Computed values

According to HSE06 on r2SCAN geometries, a Zn atom (with a share of the trapped electrons; neighbours O at 1.89 and 1.95 Å; nearest metal Zn at 2.56 Å; 1.77 Å from the defect) at an O vacancy holding one H (charge -1; as H on metal; the missing O was bonded to 1 In and 2 Zn; nearest metals In at 1.7 Å, Zn at 1.8 Å, Zn at 1.9 Å, Zn at 2.5 Å and Zn at 3.2 Å) in a-InGaZnO4 (low density, 5.24 g/cc) (remark: such values missed their lab check; a learned potential made the glass; metals trap two of the electrons, and in HSE06 such forms are almost never as stable as charge +1) has a zinc-67 quadrupolar coupling C_Q of 47.5 MHz and a ηQ of 0.36.